DFT results

| crystal | space group | case | functional | result |
|---|---|---|---|---|
| Rb2SrCaAsP | Pm | 2 + 2 superlattice | DD-r2SCANH | computed band-gap energy 2.4 eV |
| ordered YSn0.5Ge0.5 | Amm2, no. 38 | 1/1 superlattice | DFT-PBEsol | mean atomic volume 24 A^3/atom |
| ordered Cd0.5Hg0.5Te | P4/mmm, no. 123 | 3/3 superlattice | DFT-PBEsol | DOS within ~0.4 eV of E_F 0.471 states/eV per atom |
| CsBiS2 | R3m, no. 160 | - | DFT-PBEsol | directional harmonic mean hole mass ⟨1/m_h*⟩⁻¹ 1.379 mₑ |